Simulation summary

r2SCAN gives an O atom (bonded to 1 In and 3 Zn at 1.90 to 2.15 Å) in amorphous InGaZnO4 of low density (4.75 g/cm³) (defect-free, quenched sample 2) (remark: such values missed their lab check; a learned potential made the glass) a C_Q(¹⁷O) of 1.40 MHz and an EFG asymmetry parameter η of 0.54.